GGA-PBEsol gives an As-on-Al substitution (As_{Al}) in zinc blende AlP in F-43m (neutral) (remark: from a small supercell, whose images affect the defect strongly) a d_As–P (4 nearest P) of 2.49 angstrom and a radial force constant k_r between As and each of its 4 nearest P neighbours of 4.1 eV/Å².